We ran PBEsol on the band of the symmetric Hf-O stretch of O bonded to C and Hf (mixed with the O-C stretch of CH3 bonded to O; one mode per cell) at the reacting site after the step O-Hf(OMe)3* + H2O → O-Hf(OH)(OMe)2* + MeOH (earlier: Hf(OMe)4 monomer binds at O-H and loses OMe as MeOH) on alpha-cristobalite SiO2 (101) surface carrying 4.9 × 10¹⁴ single silanols/cm² (1.6 nm² cell) (remark: the product may have lower forms) and found that its ⟨d⟩ of the stretching bonds is 1.906 Å.